Calculated properties

Formula & Case & Theory & Remark & Result \\
\hline
N on O's site in amorphous InGaZnO4 of low density (5.53 g/cm³) & at an O site originally bonded to Zn at 1.98 Å, In at 2.15 Å, In at 2.40 Å, In at 2.40 Å & HSE06 (relaxed in HSE06) & a learned potential made the glass; not checked against measurements, and a related check on crystals missed; one site in one model & reaction energy E$_r$ for occupying the vacant O site from ½N$_2$ (charge state going from 0 to -1, electron chemical potential at the CBM, negative if downhill) 1.41 eV; reaction energy E$_r$ for occupying the vacant O site from ½N$_2$ (charge state going from +2 to -1, electron chemical potential at the CBM, negative if downhill) 1.45 eV \\
Cl on O's site in amorphous In-Ga-Zn oxide (In:Ga:Zn = 1:2:1) & at an O site originally bonded to Ga at 1.85 Å, Zn at 1.94 Å, In at 2.27 Å & HISS & a learned potential made the glass; not checked against measurements; one site in one model & reaction energy E$_r$ for occupying the vacant O site from ½Cl$_2$ (charge state going from 0 to +1, electron chemical potential at the CBM, negative if downhill) -2.14 eV; reaction energy E$_r$ for occupying the vacant O site from ½Cl$_2$ (charge state going from +2 to +1, electron chemical potential at the CBM, negative if downhill) -3.92 eV \\
N occupying the oxygen site in amorphous 1:4:1 In-Ga-Zn oxide & mean across sites & HSE & a learned potential made the glass; not checked against measurements, and a related check on crystals missed & reaction energy E$_r$ for occupying the vacant O site from ½N$_2$ (charge state going from 0 to -1, electron chemical potential at the CBM, negative if downhill) -0.19 eV; reaction energy E$_r$ for occupying the vacant O site from ½N$_2$ (charge state going from +2 to -1, electron chemical potential at the CBM, negative if downhill) -0.77 eV \\
F occupying the oxygen site in amorphous 1:3:6 In-Ga-Zn oxide & oxygen position formerly bound to one gallium (1.84 Å) and three zinc atoms (1.99, 2.01, 2.07 Å) & HSE & a learned potential made the glass; not checked against measurements; one site in one model & reaction energy E$_r$ for occupying the vacant O site from ½F$_2$ (charge state going from 0 to +1, electron chemical potential at the CBM, negative if downhill) -4.48 eV; reaction energy E$_r$ for occupying the vacant O site from ½F$_2$ (charge state going from +2 to +1, electron chemical potential at the CBM, negative if downhill) -4.65 eV \\
F-doped amorphous In-Ga-O (one F_O, In:Ga = 1:1) & mean across sites & r²SCAN & a learned potential made the glass; not checked against measurements; the sites that gave a value needn't be typical & reaction energy E$_r$ for occupying the vacant O site from ½F$_2$ (charge state going from 0 to +1, electron chemical potential at the CBM, negative if downhill) -4.63 eV; reaction energy E$_r$ for occupying the vacant O site from ½F$_2$ (charge state going from +2 to +1, electron chemical potential at the CBM, negative if downhill) -4.39 eV \\
F occupying the oxygen site in amorphous 10:1:1 In-Ga-Zn oxide & where the host O had one 1.87 Å bond to Ga and two bonds to In of 2.19 and 2.31 Å & DD-PBE0 & a learned potential made the glass; not checked against measurements; one site in one model & reaction energy E$_r$ for occupying the vacant O site from ½F$_2$ (charge state going from 0 to +1, electron chemical potential at the CBM, negative if downhill) -5.02 eV; reaction energy E$_r$ for occupying the vacant O site from ½F$_2$ (charge state going from +2 to +1, electron chemical potential at the CBM, negative if downhill) -4.69 eV \\
N occupying the oxygen site in amorphous 5:1:3 In-Ga-Zn oxide & where the host O had one 1.85 Å bond to Ga and two bonds to Zn of 1.94 and 1.95 Å & HSE06 (relaxed in HSE06) & a learned potential made the glass; not checked against measurements, and a related check on crystals missed; one site in one model & reaction energy E$_r$ for occupying the vacant O site from ½N$_2$ (charge state going from 0 to -1, electron chemical potential at the CBM, negative if downhill) -0.41 eV; reaction energy E$_r$ for occupying the vacant O site from ½N$_2$ (charge state going from +2 to -1, electron chemical potential at the CBM, negative if downhill) -0.23 eV \\
F-doped amorphous In-Ga-O (one F_O, In:Ga = 3:1) & O site, d(In–O) = 2.14, 2.19, 2.28 Å in the defect-free cell & HSE06 (relaxed in HSE06) & a learned potential made the glass; not checked against measurements; one site in one model & reaction energy E$_r$ for occupying the vacant O site from ½F$_2$ (charge state going from 0 to +1, electron chemical potential at the CBM, negative if downhill) -4.84 eV; reaction energy E$_r$ for occupying the vacant O site from ½F$_2$ (charge state going from +2 to +1, electron chemical potential at the CBM, negative if downhill) -4.59 eV \\
N occupying the oxygen site in amorphous 1:1:4 In-Ga-Zn oxide & at an O site with original Zn–O bonds of 1.97 and 1.97 Å and In–O bonds of 2.08 and 2.48 Å & HISS & a learned potential made the glass; not checked against measurements, and a related check on crystals missed; one site in one model & reaction energy E$_r$ for occupying the vacant O site from ½N$_2$ (charge state going from 0 to -1, electron chemical potential at the CBM, negative if downhill) 0.63 eV; reaction energy E$_r$ for occupying the vacant O site from ½N$_2$ (charge state going from +2 to -1, electron chemical potential at the CBM, negative if downhill) -0.36 eV \\
substitutional Cl at the O site in amorphous Ga$_2$O$_3$ & O site, d(Ga–O) = 1.83, 1.91, 1.92 Å in the defect-free cell & DD-PBE0 & a learned potential made the glass; not checked against measurements; one site in one model & reaction energy E$_r$ for occupying the vacant O site from ½Cl$_2$ (charge state going from 0 to +1, electron chemical potential at the CBM, negative if downhill) -0.50 eV; reaction energy E$_r$ for occupying the vacant O site from ½Cl$_2$ (charge state going from +2 to +1, electron chemical potential at the CBM, negative if downhill) -2.96 eV \\
Cl-doped amorphous In-Ga-O (one Cl_O, In:Ga = 1:2) & O site, d(Ga–O) = 1.86, 1.87, 2.06 Å in the defect-free cell & HSE06 (relaxed in HSE06) & a learned potential made the glass; not checked against measurements; one site in one model; includes a lasting rearrangement of the glass & reaction energy E$_r$ for occupying the vacant O site from ½Cl$_2$ (charge state going from 0 to +1, electron chemical potential at the CBM, negative if downhill) -2.29 eV; reaction energy E$_r$ for occupying the vacant O site from ½Cl$_2$ (charge state going from +2 to +1, electron chemical potential at the CBM, negative if downhill) -2.03 eV \\
substitutional Cl at the O site in amorphous In$_2$O$_3$ & mean across sites & HSE06 (relaxed in HSE06) & a learned potential made the glass; not checked against measurements; the sites that gave a value needn't be typical & reaction energy E$_r$ for occupying the vacant O site from ½Cl$_2$ (charge state going from +2 to +1, electron chemical potential at the CBM, negative if downhill) -0.95 eV \\
N-doped amorphous In-Zn-O (one N_O, In:Zn = 1:3) & O site, d(O–Zn) = 1.93, 2.02, 2.03 Å and d(O–In) = 2.11 Å in the defect-free cell & r²SCAN & a learned potential made the glass; not checked against measurements, and a related check on crystals missed; one site in one model & reaction energy E$_r$ for occupying the vacant O site from ½N$_2$ (charge state going from 0 to -1, electron chemical potential at the CBM, negative if downhill) 0.41 eV; reaction energy E$_r$ for occupying the vacant O site from ½N$_2$ (charge state going from +2 to -1, electron chemical potential at the CBM, negative if downhill) 0.65 eV \\
F occupying the oxygen site in amorphous 5:1:6 In-Ga-Zn oxide & where the removed O had bonds to Zn (2.02 and 2.24 Å) and In (2.14 and 2.36 Å) & HSE06 (relaxed in HSE06) & a learned potential made the glass; not checked against measurements; one site in one model & reaction energy E$_r$ for occupying the vacant O site from ½F$_2$ (charge state going from 0 to +1, electron chemical potential at the CBM, negative if downhill) -4.38 eV; reaction energy E$_r$ for occupying the vacant O site from ½F$_2$ (charge state going from +2 to +1, electron chemical potential at the CBM, negative if downhill) -4.24 eV \\
Cl occupying the oxygen site in amorphous 4:1:1 In-Ga-Zn oxide & site: O, original coordination: 4 In (2.12, 2.15, 2.17, 2.20 Å) & HISS & a learned potential made the glass; not checked against measurements; one site in one model & reaction energy E$_r$ for occupying the vacant O site from ½Cl$_2$ (charge state going from 0 to +1, electron chemical potential at the CBM, negative if downhill) -1.89 eV; reaction energy E$_r$ for occupying the vacant O site from ½Cl$_2$ (charge state going from +2 to +1, electron chemical potential at the CBM, negative if downhill) -0.86 eV \\
F-doped amorphous In-Zn-O (one F_O, In:Zn = 2:1) & at an O site with original Zn–O bonds of 1.96 and 2.04 Å and In–O bonds of 2.13 and 2.20 Å & DD-PBE0 & a learned potential made the glass; not checked against measurements; one site in one model & reaction energy E$_r$ for occupying the vacant O site from ½F$_2$ (charge state going from 0 to +1, electron chemical potential at the CBM, negative if downhill) -4.28 eV; reaction energy E$_r$ for occupying the vacant O site from ½F$_2$ (charge state going from +2 to +1, electron chemical potential at the CBM, negative if downhill) -4.21 eV \\